Calculated properties

compound & system & method & minimum Hirshfeld spin population on a single dimethylamido ligand & highest Hirshfeld spin population of any NMe2 group \\
\hline
gaseous La(NH2)(NMe2)2⁺ & doublet, cation of: amidobis(dimethylamido)lanthanum & ωB97X-D3(BJ) & 0.03 & 0.95 \\